Within r²SCAN, orthorhombic FeB$_2$ (space group No. 62) (temperature: 900, doping: 20) is found to have a conductivity mass with 10²⁰ electrons per cm³ at 900 K of 2.26 mₑ, a complexity factor with 10²⁰ electrons per cm³ at 900 K of 2.6, a peak power factor with electrons at 900 K for 10 fs of 66.6 μW/(cm K²), a peak power factor with electrons at 900 K for 10 fs along the best axis of 79.0 μW/(cm K²), a ratio of the best axis's peak power factor with electrons at 900 K to the worst axis's at that doping of 1.5 and a conductivity mass with 10²⁰ holes per cm³ at 900 K of 1.94 mₑ.